Simulation summary

MgCd2ZnSe4 in P3m1, P substituting for Se (next to 3 Mg and 1 Zn), 1 in 16 by r²SCAN (remark: doubtful: the moment doesn't fit the electron count, so bands are partly filled on this k-mesh) => cell spin magnetic moment 0.794 Bohr magnetons, largest local magnetic moment (spin contribution) 0.285 Bohr magnetons